First-principles data

Crystal & Symmetry & System & Method & Remark & Energy of formation [eV] \\
\hline
trigonal HfZr2S6 & P-3m1, no. 164 & neutral S vacancy (next to 3 Hf, 3 S and 1 Zr), 36-atom simulation cell, with respect to the elemental phases & PBEsol & - & -0.52 \\
rhombohedral MgSc4Ir2Cu & R-3m, no. 166 & neutral Cu-on-Mg antisite, 32-atom simulation cell, with respect to the elemental phases & r2SCAN & - & -0.49 \\
Zr5P2S4 & R-3m & neutral Zr vacancy (site 2 of 3), 33-atom cell, from the pure elements & HSE06+D3(BJ) & doubtful: it includes the strain energy of another functional's geometry & 2.99 \\
Hg3Zn3S4Se2 & Cm & neutral Se vacancy (next to 4 Hg), 36-atom cell, from the pure elements & HSE06 & doubtful: it includes the strain energy of another functional's geometry & 0.88 \\
orthorhombic Si4C3Ge & Pmc2_1, no. 26 & neutral Ge vacancy, 32-atom simulation cell, with respect to the elemental phases & PBEsol & - & 2.67 \\
GaAl4PSb4 & Cm & neutral Al vacancy (next to 4 Sb), 30-atom cell, from the pure elements & r2SCAN & - & 3.01 \\
tetragonal Ti5GaSi2 & I4/mcm, no. 140 & neutral Ti vacancy (11-fold site), 32-atom simulation cell, with respect to the elemental phases & SevenNet-0 (machine-learned potential) & - & 2.52 \\
rhombohedral TaWMoP3 & R3, no. 146 & neutral W vacancy, 24-atom simulation cell, with respect to the elemental phases & r2SCAN & - & 1.65 \\
triclinic MgZn7S7Te & P1, no. 1 & neutral S vacancy (site 3 of 7), 32-atom simulation cell, with respect to the elemental phases & r2SCAN & - & 3.98 \\
tetragonal Pd2AgZn & P4/mmm, no. 123 & neutral Ag vacancy, 32-atom simulation cell, with respect to the elemental phases & optB86b-vdW & doubtful: it includes the strain energy of another functional's geometry & 1.58 \\
tetragonal Ba3LaAu4 & P4/mmm, no. 123 & neutral Au-on-La antisite, 32-atom simulation cell, with respect to the elemental phases & PBEsol & doubtful & 1.56 \\
CaCuPtGe2 & I-4m2 & neutral Ge vacancy, 25-atom cell, from the pure elements & PET-OMat-S (machine-learned potential) & - & 1.26 \\
monoclinic In3Ga2Al3As8 & Cm, no. 8 & neutral As-on-Al antisite (site 2 of 3), 48-atom simulation cell, with respect to the elemental phases & LDA & doubtful: it includes the strain energy of another functional's geometry & 1.97 \\
hexagonal MnBr2 & P6_3mc, no. 186 & neutral Mn vacancy, Br-rich environment, 24 atoms per supercell & r2SCAN-L & doubtful: it includes the strain energy of another functional's geometry & -0.76 \\
MgNbZn2 & P4/mmm & neutral Mg-on-Nb antisite, 32-atom cell, from the pure elements & PET-MAD-S 1.6 (machine-learned potential) & - & 0.09 \\
orthorhombic Sr2SiS4 & Ama2, no. 40 & neutral S vacancy (3-fold site), 28-atom simulation cell, with respect to the elemental phases & r2SCAN & - & 3.28 \\
In6Ga2Te3Se5 & P3m1 & neutral Se vacancy (site 4 of 5), 48-atom cell, from the pure elements & PET-OMat-S+D3(BJ) (machine-learned potential) & - & 2.39 \\
triclinic La3Rh2In3 & P-1, no. 2 & neutral Rh vacancy, 32-atom simulation cell, with respect to the elemental phases & r2SCAN+SOC & doubtful: it includes the strain energy of another functional's geometry & 1.57 \\
rhombohedral La6RuIr2Rh & R3, no. 146 & neutral Ru-on-Ir antisite (next to 6 La and 1 Ru), 30-atom simulation cell, with respect to the elemental phases & HSE06 & doubtful: it includes the strain energy of another functional's geometry & 1.12 \\
Mg2Hg2ZnS5 & Cm & neutral S vacancy (next to 1 Hg, 1 Mg and 2 Zn), 30-atom cell, from the pure elements & LAK & doubtful: it includes the strain energy of another functional's geometry & 2.05 \\
In5Bi2Te & Fmm2 & neutral Bi-on-Te antisite, 32-atom cell, from the pure elements & LDA & doubtful: it includes the strain energy of another functional's geometry & 0.54 \\
tetragonal Co8Ni & I4/mmm, no. 139 & neutral Co vacancy (next to 11 Co and 1 Ni), Ni-rich environment, 27 atoms per supercell & r2SCAN & - & 1.67 \\
hexagonal Nb2RhAl3 & P6_3/mmc, no. 194 & neutral Rh-on-Al antisite, 36-atom simulation cell, with respect to the elemental phases & HSE06 & doubtful: it includes the strain energy of another functional's geometry & 0.40 \\
monoclinic Mo2Ru2CN & Pm, no. 6 & neutral Ru vacancy (next to 1 C and 2 N), 36-atom simulation cell, with respect to the elemental phases & r2SCAN & - & 1.11 \\
hexagonal MnAuCu6 & P-6m2, no. 187 & neutral Mn-on-Cu antisite (site 1 of 2), 24-atom simulation cell, with respect to the elemental phases & PBEsol & not the ground state & 0.52 \\
tetragonal CrPd5P & P4/mmm, no. 123 & neutral P vacancy, 28-atom simulation cell, with respect to the elemental phases & SevenNet-l3i5 (machine-learned potential) & - & 2.82 \\
HfCu2Al & P63/mmc & neutral Al-on-Hf antisite, 32-atom cell, from the pure elements & PET-OMAD-S (machine-learned potential) & - & 1.17 \\
monoclinic ZnInF5 & C2/c, no. 15 & neutral In vacancy, 28-atom simulation cell, with respect to the elemental phases & PBEsol & doubtful: the cell isn't fully relaxed & 11.70 \\
monoclinic Pd4CuSn & C2/m, no. 12 & neutral Pd vacancy (next to 2 Cu, 7 Pd and 3 Sn), 36-atom simulation cell, with respect to the elemental phases & optB88-vdW & doubtful: it includes the strain energy of another functional's geometry & 0.51 \\
hexagonal Ti2Pt3Pd3 & P6_3/mmc, no. 194 & neutral Pt-on-Pd antisite, 48-atom simulation cell, with respect to the elemental phases & vdW-DF2 & doubtful: it includes the strain energy of another functional's geometry & -0.13 \\
TaFe2Ni9 & P4/mmm & neutral Fe vacancy, 48-atom cell, from the pure elements & r2SCAN+rVV10 & - & 1.77 \\
monoclinic Hf2TiGeO8 & P2, no. 3 & neutral Hf vacancy (site 2 of 2), 36-atom simulation cell, with respect to the elemental phases & r2SCAN & doubtful: two programs disagree under PBEsol & 16.36 \\